{"compound": "Cu2MnAl Heusler alloy", "space_group": "Fm-3m", "method": "r²SCAN", "real part of the relative permittivity at 633 nm": -8.7, "imaginary part of the dielectric function at 633 nm": 6.6}
{"compound": "monoclinic Y₆Sb₃TeSe₂", "space_group": "C2/m", "method": "r²SCAN+rVV10", "real part of the relative permittivity at 633 nm": 6.1, "imaginary part of the dielectric function at 633 nm": 4.4}
{"compound": "cubic AlIr₂Sc", "space_group": "Fm3̄m", "method": "r²SCAN", "real part of the relative permittivity at 633 nm": -1.6, "imaginary part of the dielectric function at 633 nm": 31}
{"compound": "tetragonal Al₃CuLa", "space_group": "I4̄m2", "method": "r²SCAN", "real part of the relative permittivity at 633 nm": 3.4, "imaginary part of the dielectric function at 633 nm": 24}